DFT results

Calculations on Bi(SeO₃)Cl (space group #19) with DFT-r2SCAN yield a distance to the next valence band of 0.00 eV.
Calculations on CsTlV₂O₆ (space group #15) with DFT-r2SCAN yield a distance to the next valence band of 0.00 eV.
With DFT-r2SCAN, we obtain for CsAgCdF₆ (space group #74) a distance to the next valence band of 0.28 eV.
Calculations on C13H9NO2 (space group P21) with r2SCAN+rVV10 yield a distance to the next valence band of 0.00 eV.
With DFT-r2SCAN, we obtain for ordered CuIn₀.₅Al₀.₅SeS (space group #5) a distance to the next valence band of 0.00 eV.
Calculations on ordered Ba₀.₂₅Sr₀.₇₅TiO₃ (space group #107) with DFT-r2SCAN yield a distance to the next valence band of 0.03 eV.
Calculations on AgZnF₃ (space group #127) with DFT-r2SCAN yield a distance to the next valence band of 0.00 eV.
Calculations on Te6O11Cl2 (space group Cmcm) with r2SCAN+rVV10 yield a distance to the next valence band of 0.00 eV.
With DFT-r2SCAN, we obtain for Cs₄Cd₃F₁₀ (space group #139) a distance to the next valence band of 0.00 eV.
Calculations on Ba₂P₂O₇ (space group #1) with DFT-r2SCAN yield a distance to the next valence band of 0.06 eV.
Calculations on Y₂(SO₄)₃ (space group #60) with DFT-r2SCAN yield a distance to the next valence band of 0.00 eV.
With DFT-r2SCAN, we obtain for SiO₂ (space group #19) a distance to the next valence band of 0.00 eV.